{"compound": "aminated monoclinic HfO2(001), with 3.8 bridging NH2 and 3.8 bridging OH per nm²", "system": "surface Hf atom (bonded to 5 O and N, and to N of the adsorbate; 1.2 Å below the adsorbate-free surface's top heavy atom) beside reacted Sn(NMe2)4 (turned into C8H25N4Sn (with H from the slab, on Hf and N)), coverage 0.95 per nm²", "method": "r2SCAN on r2SCAN+rVV10 geometries", "remark": "the surface is metastable, as it has a lower form; other products may be lower", "Bader charge of Hf (ground state) [e]": 2.61, "Bader charge of Hf (with the core hole, counting its charge) [e]": 2.71}
{"compound": "p(2×2) asymmetric-dimer phase of clean Si0.5Ge0.5(100)", "system": "Hf atom (in C9H17HfN2; bonded to 2 N and 5 C, and to Ge of the surface) of reacted HfCp(NMe2)3 (split into C9H17HfN2 (on Ge) and C2H6N (on Si)), surface concentration Γ = 0.82 nm⁻²", "method": "r2SCAN on r2SCAN+rVV10 geometries", "remark": "one random arrangement of the alloy; other products may be lower", "Bader charge of Hf (ground state) [e]": 2.10, "Bader charge of Hf (with the core hole, counting its charge) [e]": 1.92, "adsorbate's gain of Bader electrons with the core hole (which overstates the charge transfer)": 0.46}
{"compound": "clean β-Si3N4(0001) surface", "system": "Hf atom (bonded to 4 N, and to 3 N of the surface) of intact adsorbed Hf(NEtMe)4, surface concentration Γ = 0.67 nm⁻²", "method": "r2SCAN on r2SCAN+rVV10 geometries", "remark": "the surface is metastable, as it has a lower form; partly dissociated, with a bond stretched by over 18%; less sure, as electrons probably drifted into a level that the hole pulls down", "Bader charge of Hf (with the core hole, counting its charge) [e]": 2.39, "adsorbate's gain of Bader electrons with the core hole (which overstates the charge transfer)": 0.50}
{"compound": "NbSi2", "space_group": "P6222", "system": "Hf migration by the vacancy mechanism, on Nb's site, paired with a vacancy of Nb", "method": "r²SCAN", "Bader charge of Hf (at the transition state) [e]": 1.34, "magnetic moment of Hf (at the transition state) [μB]": 0, "relaxation volume (at the transition state) [Å³]": 8.5, "shortest Hf-Si distance (at the transition state) [Å]": 2.60, "shortest Hf-Nb distance (at the transition state) [Å]": 3.24}